First-principles data

| formula | space group | case | functional | remark | result |
|---|---|---|---|---|---|
| orthorhombic Li3Ba3YSc2O9 | C2221, orthorhombic | - | r2SCAN+rVV10 | - | computed band gap 3.43 eV |
| cubic MgZr12Al3 | Im-3m, cubic | - | r2SCAN meta-GGA | - | shear modulus 56 GPa; Young's modulus 140 GPa |
| Ru8CuAl | P2/m | (001) surface, slab: large | r2SCAN meta-GGA | - | adsorption energy of O by r2SCAN -1.07 eV |
| TiSiAs | P4/nmm | (001) surface, slab: large | the study of adsorption in BEEF-vdW (on RPBE's structures) | - | spread of the adsorption energy of Cl over BEEF-vdW's ensemble 0.14 eV |
| cubic InAl3Sb4(331) | P-43m, cubic | - | r2SCAN+rVV10 | may be polar | surface energy 0.83 J/m² |
| rhombohedral CsAl3Sb2Te2 | R3m, rhombohedral | - | HSE06+D3 | - | net magnetic moment 0.00 μB per atom |
| orthorhombic Sc2SnO5 | Pnnm, orthorhombic | - | r2SCAN meta-GGA | - | computed band gap 3.80 eV |
| YNb3O6 | Cm | - | DFT (PBEsol) | - | net magnetic moment 0.00 μB per atom |
| monoclinic CuHg2InSe4 | Cm, monoclinic | - | r2SCAN+rVV10 | - | bulk modulus 54 GPa |
| Cs2Hf9N12 | P21/c | - | r2SCAN+rVV10 | - | computed band gap 0.00 eV |
| monoclinic WAl3(131) | C2/m, monoclinic | - | r2SCAN meta-GGA | - | surface energy 1.46 J/m² |
| tetragonal Th3UC4 | P4/mmm, tetragonal | - | r2SCAN+rVV10 | - | net magnetic moment 0.00 μB per atom |
| triclinic Mg6MoTe35O78 | P1, triclinic | - | HSE06 hybrid DFT | - | computed band gap 2.38 eV |
| monoclinic Cs2Li3WAs3Se | P21/c, monoclinic | - | r2SCAN meta-GGA | - | density 4.66 g/cm³; cohesive energy 3.32 eV/atom |
| LuIr2Ge2 | P4/nmm | (103) surface | r2SCAN meta-GGA | - | work function 4.46 eV |
| Sc2MoAl3 | R-3m | - | r2SCAN meta-GGA | - | shear modulus 77 GPa; Young's modulus 187 GPa |
| triclinic Sb4(AsN2)(N3)11 | P1, triclinic | - | r2SCAN+rVV10 | - | formation energy 0.59 eV per atom |
| tetragonal Ca9ReO9 | P4/nmm, tetragonal | - | DFT (PBEsol) | - | shear modulus 83 GPa; Young's modulus 203 GPa |
| monoclinic Sr3As8Te3 | P21/m, monoclinic | - | r2SCAN+rVV10 | - | net magnetic moment 0.00 μB per atom |
| In2AlBAs4 | I-4 | - | HSE06 hybrid DFT | - | computed band gap 1.45 eV |
| OsSbSe | P21/c | (100) surface | r2SCAN+rVV10 | - | surface energy 1.57 J/m² |
| Pt7Sn3 | C2/m | (100) surface | BEEF-vdW, on RPBE's structures | - | adsorption energy of O by BEEF-vdW 1.61 eV; adsorption energy of CO by BEEF-vdW -1.16 eV; adsorption energy of O less that of CO by BEEF-vdW 2.77 eV |
| trigonal K4Li2Ba3Mg3H18 | P-3m1, trigonal | - | r2SCAN meta-GGA | - | formation energy -0.42 eV per atom |
| rhombohedral LuZn3AuO5 | R3m, rhombohedral | - | r2SCAN meta-GGA | - | shear modulus 40 GPa; Young's modulus 110 GPa |
| Zn2NiWRe2O14 | P-31c | - | r2SCAN+rVV10 | - | density 6.46 g/cm³; energy above competing phases 63 meV/atom; cohesive energy 5.32 eV/atom |
| CdGeN2 | Pna21 | - | G0W0 from r2SCAN (with r2SCAN's spin-orbit coupling added) | - | computed least direct gap by G0W0 with spin-orbit coupling 2.32 eV; computed excess of the least direct gap over the band gap by G0W0 with spin-orbit coupling 0.04 eV |
| PtSi | I4/mcm | interstitial He | r2SCAN meta-GGA | - | binding energy of one added He atom -0.16 eV; volume that one added He atom takes up 0.8 Å³; change of the cell's net moment with one He atom added 0.00 μB |
| Mg2SnSiN4 | I-42m | (110) surface | r2SCAN meta-GGA | may be polar | surface energy 2.30 J/m² |
| tetragonal Ga4Sb3As | I-42m, tetragonal | magnesium on the gallium site | a hydrogen-like model (on r2SCAN+rVV10's band mass) | a hydrogen-like estimate | defect's deepest level, from the nearer band edge 0.02 eV; Mg's acceptor level above the valence-band top 0.02 eV |
| monoclinic KLi8CuCo5Si5O20 | Cc, monoclinic | - | r2SCAN+U | - | net magnetic moment 0.00 μB per atom |
| Sc4AsSe3 | I4/mmm | - | r2SCAN meta-GGA | - | density 5.00 g/cm³; energy above competing phases 11 meV/atom; cohesive energy 5.11 eV/atom; states at Fermi level 0.45 per eV per atom |
| tetragonal Sr2BeSbAs | I4122, tetragonal | - | HSE06 hybrid DFT | - | computed least direct gap 0.55 eV |